hydroxylated (101) surface of α-cristobalite SiO2, 4.9 OH nm⁻², all single silanols, reaction O-Co(C5H5)* + MeOH → O-Co(OMe)* + CpH (co-reactant's ligand exchange; following O-H* + CoCp2 → O-Co(C5H5)* + CpH; the grafted Co is bonded to one O and one OH of the surface), surface cell area 1.63 nm² | r2SCAN+rVV10 (remark: this method missed its lab check on barriers; a spin crossing wasn't calculated; its electronic state is in doubt; the reference surface isn't in its lowest form; the reference surface relaxed to a lower form) | activation barrier (from the adsorbed state) 1.00 eV | overall barrier (largest rise from any state to a later one, desorption included) 1.49 eV